DFT results

Task: estimate the LDA result for AuCuPd6 (#123) (+2.4% [001] uniaxial strain, lateral dimensions fixed).
Answer: density of states within about 0.2 eV of the Fermi energy 1.092 states/eV per atom

Q: What does GGA-PBEsol give for Bi2Ti3VZr3 (#189) (in the Hf3Zr3VBi2 lattice)?
A: The density of states within about 0.2 eV of the Fermi energy is 1.020 states/eV per atom.

Task: estimate the AM05 result for RuTe5 (#65) (remark: doubtful).
Answer: density of states within about 0.2 eV of the Fermi energy 0.611 states/eV per atom

Task: estimate the vdW-DF-cx result for InMg4Pt3 (#123).
Answer: density of states within about 0.2 eV of the Fermi energy 0.310 states/eV per atom

Q: What does optB88-vdW give for FeLaSi3 (#107) (-3% strain applied along the [110] axis)?
A: The density of states within about 0.2 eV of the Fermi energy is 0.459 states/eV per atom.

Task: estimate the HSE result for MoPdPt (#65).
Answer: density of states within about 0.2 eV of the Fermi energy 0.608 states/eV per atom, shear modulus (VRH average) 115.4 GPa, Young's modulus (Voigt–Reuss–Hill average) 300.1 GPa, ν (Hill average) 0.300, polycrystalline longitudinal elastic wave velocity vl 5.228 km/s and shear sound speed (polycrystalline) 2.795 km/s

Task: estimate the HISS result for Al4Rh2Ru (#160) (biaxially strained by +1% in the (0001) plane) (remark: doubtful: the average over energy may be far from the value at the Fermi level itself, and can even change the other way).
Answer: density of states within about 0.2 eV of the Fermi energy 0.444 states/eV per atom

Q: What does r²SCAN give for PdPt4 (#12) (-1% strain applied along the [010] axis)?
A: The density of states within about 0.2 eV of the Fermi energy is 1.786 states/eV per atom, the strain-induced change in total energy is 0.715 meV per atom and the uniaxial stress (+ tensile, − compressive) is -1.952 GPa.

Task: estimate the LAK result for CeNi2P2 (#139) (biaxially strained by +1.6% in the (100) plane) (remark: doubtful: the average over energy may be far from the value at the Fermi level itself, and can even change the other way).
Answer: density of states within about 0.2 eV of the Fermi energy 0.995 states/eV per atom

Q: What does r²SCAN give for TaMoIr2Co4 (Cmmm)?
A: The density of states within about 0.2 eV of the Fermi energy is 0.449 states/eV per atom, the degree of spin polarisation around EF is -36.04 % and the maximum spin magnetic moment on a single atom is 0.795 μB.

Task: estimate the r²SCAN result for Al4CdIn2La (#123).
Answer: density of states within about 0.2 eV of the Fermi energy 0.320 states/eV per atom

Task: estimate the TPSS result for BaClNPb (#25) (at 6 GPa).
Answer: density of states within about 0.2 eV of the Fermi energy 0.224 states/eV per atom and average electron speed at the Fermi level 4.695 10⁵ m/s

Task: estimate the OFR2 result for C3Mo4 (#166).
Answer: density of states within about 0.2 eV of the Fermi energy 0.515 states/eV per atom

Q: What does LDA give for TaB (tantalum monoboride) (#225)?
A: The density of states within about 0.2 eV of the Fermi energy is 0.187 states/eV per atom and the average electron speed at the Fermi level is 6.219 10⁵ m/s.

Task: estimate the OFR2 result for NPtTi2V (#123).
Answer: density of states within about 0.2 eV of the Fermi energy 0.625 states/eV per atom

Task: estimate the optB88-vdW result for Au8NbW (#83).
Answer: density of states within about 0.2 eV of the Fermi energy 1.013 states/eV per atom

Q: What does TM give for PbGeTe6 (P4/mmm) (+0.8% biaxial strain in the (110) plane)?
A: The density of states within about 0.2 eV of the Fermi energy is 0.401 states/eV per atom.

Q: What does WC give for Al2Au2SrZn2 (#166)?
A: The density of states within about 0.2 eV of the Fermi energy is 0.424 states/eV per atom.

Q: What does r2SCAN+rVV10 give for NbSiSe (P4/nmm)?
A: The density of states within about 0.2 eV of the Fermi energy is 0.393 states/eV per atom.

Q: What does GGA-PBEsol give for CoSn (#12)?
A: The density of states within about 0.2 eV of the Fermi energy is 0.765 states/eV per atom.

Task: estimate the r²SCAN result for LiPdPt2Sc4 (#166) (in the Sc4Pt2PdCu lattice).
Answer: density of states within about 0.2 eV of the Fermi energy 0.704 states/eV per atom

Task: estimate the HSE result for Co3IrMoNi3 (#115).
Answer: density of states within about 0.2 eV of the Fermi energy 0.334 states/eV per atom, degree of spin polarisation around EF -0.78 % and maximum spin magnetic moment on a single atom 2.347 μB

Q: What does GGA-PBEsol give for AgAu3Pb4 (#146) (in the Au3AgSn4 lattice)?
A: The density of states within about 0.2 eV of the Fermi energy is 0.395 states/eV per atom.

Q: What does r²SCAN give for InPd2Ta (#123) (in the ZrPd2In lattice)?
A: The density of states within about 0.2 eV of the Fermi energy is 0.668 states/eV per atom, the average electron speed at the Fermi level is 3.507 10⁵ m/s, the shear modulus (VRH average) is 17.18 GPa, the Young's modulus (Voigt–Reuss–Hill average) is 48.90 GPa, the elastic constant C11 is 129.9 GPa and the elastic constant C12 is 127.5 GPa.

Task: estimate the LAK result for C2GaPbSc4 (#187).
Answer: density of states within about 0.2 eV of the Fermi energy 0.172 states/eV per atom

Q: What does HSE give for AgSbTe2 (silver antimony telluride) (#38)?
A: The density of states within about 0.2 eV of the Fermi energy is 0.246 states/eV per atom and the average electron speed at the Fermi level is 6.657 10⁵ m/s.

Q: What does HSE give for Al3NiTi2 (#166)?
A: The density of states within about 0.2 eV of the Fermi energy is 0.575 states/eV per atom, the shear modulus (VRH average) is 102.8 GPa, the Young's modulus (Voigt–Reuss–Hill average) is 247.3 GPa, the elastic constant C11 is 270.8 GPa, the elastic constant C12 is 52.65 GPa and the elastic constant C13 is 78.22 GPa.

Task: estimate the HISS result for Co4IrTa (#216) (biaxially strained by -1.5% in the (001) plane) (remark: doubtful: the cells may be in different spin or electronic states, so their differences needn't come from the stated change).
Answer: density of states within about 0.2 eV of the Fermi energy 0.278 states/eV per atom, degree of spin polarisation around EF -72.29 % and maximum spin magnetic moment on a single atom 2.094 μB

Q: What does MS2 give for Mg2PbTi (#123)?
A: The density of states within about 0.2 eV of the Fermi energy is 0.620 states/eV per atom and the average electron speed at the Fermi level is 3.850 10⁵ m/s.

Task: estimate the GGA-PBEsol result for Ge2Ir (#225).
Answer: density of states within about 0.2 eV of the Fermi energy 0.408 states/eV per atom, average electron speed at the Fermi level 7.216 10⁵ m/s, shear modulus (VRH average) 25.96 GPa, Young's modulus (Voigt–Reuss–Hill average) 73.86 GPa, elastic constant C11 189.3 GPa and elastic constant C12 144.1 GPa

Task: estimate the r2SCAN+D3(BJ) result for In3Te4 (#166) (-1.5% strain applied along the [0001] axis).
Answer: density of states within about 0.2 eV of the Fermi energy 0.196 states/eV per atom, strain-induced change in total energy 0.724 meV per atom and uniaxial stress (+ tensile, − compressive) -0.505 GPa

Task: estimate the r²SCAN result for Ti2CoPt2Si4 (P-3m1).
Answer: density of states within about 0.2 eV of the Fermi energy 0.567 states/eV per atom, shear modulus (VRH average) 52.45 GPa, Young's modulus (Voigt–Reuss–Hill average) 142.8 GPa, elastic constant C11 263.3 GPa, elastic constant C12 135.9 GPa and elastic constant C13 125.4 GPa